Calculated properties

Within MACE-MPA-0 (machine-learned potential), Sr2NiCuSb2 (P-6m2, No. 187) (+2.4% equibiaxial strain in (0001)) is found to have an energy relative to the unstrained cell of 11.11 meV/atom and a mean in-plane stress, positive in tension of 2.772 GPa.
Within DFT (PBEsol), TaNbCuAl3 (R3m, No. 160) (remark: without LO-TO splitting) is found to have a top optical phonon of 547 cm⁻¹.
Within r2SCAN+D3(BJ)-ATM, TiTaRuAl3 (Amm2, No. 38) is found to have an energy of formation of -0.4 eV per atom.
ordered Mg0.5Hg0.5Te (Pmn21, No. 31) was studied in AM05, where its hole mass (harmonic mean over directions) equals 0.105 m_e, its shear modulus (Hill average) equals 10.64 GPa, its Young's modulus (Hill average) equals 28.65 GPa, its Poisson's ratio (Hill average) equals 0.346 and its longitudinal speed of sound in a polycrystal equals 2.703 km/s.